First-principles data

compound  space group  functional  remark  result  experimental value
HfZrTiSe6  P312, trigonal  r²SCAN+rVV10  -  hole effective mass mh* harmonically averaged over directions 0.224 m_0; highest Γ-point phonon frequency of the simulation cell 259.6 1/cm; mixing energy relative to HfTi2Se6 and HfZr2Se6 in the P-31m structure 7.787 meV atom⁻¹  -
Mg3PBrI2  Pm, monoclinic  PBEsol  doubtful  hole effective mass mh* harmonically averaged over directions 0.612 m_0  -
PbSr3S4  P4/mmm, tetragonal  LDA  -  hole effective mass mh* harmonically averaged over directions 0.200 m_0; Voigt–Reuss–Hill shear modulus 34.80 GPa; aggregate Young's modulus Y (VRH) 87.48 GPa; elastic stiffness constant C11 106.5 GPa; elastic stiffness constant C12 55.25 GPa  -
Cs2Ca2AsSb  P4mm, tetragonal  vdW-DF  doubtful  hole effective mass mh* harmonically averaged over directions 5.186 m_0  -
CsRbLi2Br2Cl2  Amm2, orthorhombic  PBEsol  doubtful  hole effective mass mh* harmonically averaged over directions 2.391 m_0  -
Na3Sc2AlSb3H3  R3  PBEsol  -  hole effective mass mh* harmonically averaged over directions 0.546 m_0  -
Ag2ScBSe4  I-4, tetragonal  r²SCAN  -  hole effective mass mh* harmonically averaged over directions 1.669 m_0  -
Sr2SeH2  I4/mmm  LDA (VWN)  doubtful  hole effective mass mh* harmonically averaged over directions 0.905 m_0  -
Rb2ZrClBr5  I4mm, tetragonal  r²SCAN  doubtful  hole effective mass mh* harmonically averaged over directions 1.172 m_0  -
YInV2O8  I-4  r²SCAN  -  hole effective mass mh* harmonically averaged over directions 2.385 m_0  -
Ag2SiSe3  C2/c, monoclinic  AK13  doubtful  hole effective mass mh* harmonically averaged over directions 1.228 m_0  -
Li3AuSe2  R-3c  PBEsol  -  hole effective mass mh* harmonically averaged over directions 0.580 m_0; Voigt–Reuss–Hill shear modulus 16.49 GPa; aggregate Young's modulus Y (VRH) 42.68 GPa; elastic stiffness constant C11 46.42 GPa; elastic stiffness constant C12 22.90 GPa  -
Sr2TlInBrCl5  P1, triclinic  vdW-DF-cx  -  hole effective mass mh* harmonically averaged over directions 3.362 m_0; mixing energy relative to Sr2TlInBr6 and Sr2TlInCl6 in the R3 structure 0.238 meV atom⁻¹  -
Ca4PoTe3  Pm-3m, cubic  r²SCAN  -  hole effective mass mh* harmonically averaged over directions 0.325 m_0; highest Γ-point phonon frequency of the simulation cell 170.4 1/cm; mixing energy relative to CaPo and CaTe in the Fm-3m structure 4.193 meV atom⁻¹  -
MgGeO3 (magnesium metagermanate)  Pmma, orthorhombic  rev-vdW-DF2  -  hole effective mass mh* harmonically averaged over directions 2.708 m_0; Voigt–Reuss–Hill shear modulus 37.95 GPa; aggregate Young's modulus Y (VRH) 95.77 GPa; Poisson's ratio (Voigt–Reuss–Hill average) 0.262; isotropic aggregate VP 5.294 km s⁻¹  MgGeO3 (ilmenite structure, R-3): longitudinal speed of sound = 7.97 km/s (polycrystal)
CuAgZnGeS4  I-4  PBEsol  -  hole effective mass mh* harmonically averaged over directions 0.205 m_0; Voigt–Reuss–Hill shear modulus 27.50 GPa; aggregate Young's modulus Y (VRH) 73.83 GPa; highest Γ-point phonon frequency of the simulation cell 361.6 1/cm; mixing energy relative to Cu2ZnGeS4 and Ag2ZnGeS4 in the I-42m structure 7.532 meV atom⁻¹; Poisson's ratio (Voigt–Reuss–Hill average) 0.342  -